Calculated properties

crystal  symmetry  system  method  remark  Ta-N bond length (most elongated bond of this type) under a tensile strain of 17.5% [Å]  Ta-N bond length (most elongated bond of this type) under a tensile strain of 20% [Å]  Ta-N bond length (most elongated bond of this type) under a tensile strain of 22.5% [Å]  Ta-N bond length (most elongated bond of this type) under a tensile strain of 25% [Å]  Ta-N bond length (most elongated bond of this type) under a tensile strain of 27.5% [Å]  Ta-N bond length (most elongated bond of this type) under a tensile strain of 30% [Å]
tantalum nitride  #187  WC structure, uniaxial tensile stress along [0001] superimposed on a constant 8 GPa hydrostatic pressure, stress and strain measured from the pressurized state  r2SCAN  past the first instability in r2SCAN  2.357  2.381  2.407  2.432  2.458  2.485